crystal & symmetry & system & method & theoretical band-gap energy [eV] \\
\hline
trigonal ordered Ga$_{0.875}$Al$_{0.125}$S & P3m1, No. 156 & -1% strain applied along the [11$\bar{2}$0] axis & DD-RSH-CAM & 2.53 \\